Simulation summary

When the rhombohedral LuRbSe2 (10-14) surface (R-3m) is calculated with the study of adsorption in HSE06+D4 (starting from r2SCAN+rVV10's structures), the adsorption energy of H by HSE06+D4 is 1.67 eV.
We ran the study of adsorption in HSE06+D4 (starting from r2SCAN's structures) on the monoclinic NiPd3Si4 (012) surface (P21/m) and found that its adsorption energy of H by HSE06+D4 is -0.75 eV, its adsorption energy of CO by HSE06+D4 is -0.93 eV and its adsorption energy of H less that of CO by HSE06+D4 is 0.18 eV.